Computed values

r²SCAN gives NbMoGa₆ intermetallic in P4/mmm, No. 123 a bulk modulus B_0 of 140 GPa. PET-OMat-S (machine-learned potential) predicts that PtPd₂Al intermetallic in P4/mmm, No. 123 has a bulk modulus B_0 of 183 GPa. MACE-MPA-0 (machine-learned potential) predicts that Sc4TiTe3 in Pm-3m has a bulk modulus B_0 of 59 GPa. GGA-PBEsol gives strontium calcium arsenide (SrCaAs₄) in C2/m, No. 12 a bulk modulus B_0 of 51 GPa. MACE-MPA-0 (machine-learned potential) predicts that D1a Ni₄W has a bulk modulus B_0 of 228 GPa. SevenNet-l3i5 (machine-learned potential) gives SrCF in C2/m, No. 12 a bulk modulus B_0 of 46 GPa. PET-OMAD-S (machine-learned potential) predicts that HfBi intermetallic in P2₁3, No. 198 has a bulk modulus B_0 of 100 GPa. GGA-PBEsol predicts that calcium silver arsenide (CaAgAs) in I4₁md, No. 109 has a bulk modulus B_0 of 62 GPa.